AlN:P (wurtzite, 4.17% of anion sites substituted), Al$_{48}$P$_{2}$N$_{46}$ supercell, cell shape and volume relaxed to zero stress by DFT-HSE06 -> κ$_{⊥}$ (static, perpendicular to c, fixed strain) 8.06, ε$_{zz}$ (static, z ∥ c) at constant strain 9.86
wurtzite AlN with 16.7% In and 16.7% Gd on the cation sublattice, no applied stress, one SQS realization with cell contents Al$_{32}$In$_{8}$Gd$_{8}$N$_{48}$ by DFT-r2SCAN -> κ$_{⊥}$ (static, perpendicular to c, fixed strain) 10.00, ε$_{zz}$ (static, z ∥ c) at constant strain 11.88
Cd-doped wurtzite ZnO with Cd on 8.33% of cation sites, no applied stress, one SQS realization with cell contents Zn$_{44}$Cd$_{4}$O$_{48}$ by DFT-r2SCAN (remark: not checked against measurements) -> κ$_{⊥}$ (static, perpendicular to c, fixed strain) 9.11, ε$_{zz}$ (static, z ∥ c) at constant strain 9.99
O-doped wurtzite AlN with O on 6.25% of anion sites and charge-compensating vacancies on 2.08% of cation sites, (0001) film, biaxial misfit strain 0%, Al$_{47}$N$_{45}$O$_{3}$ computational cell by r²SCAN+rVV10 (remark: not checked against measurements) -> κ$_{⊥}$ (static, perpendicular to c, fixed strain) 7.55, ε$_{zz}$ (static, z ∥ c) at constant strain 9.19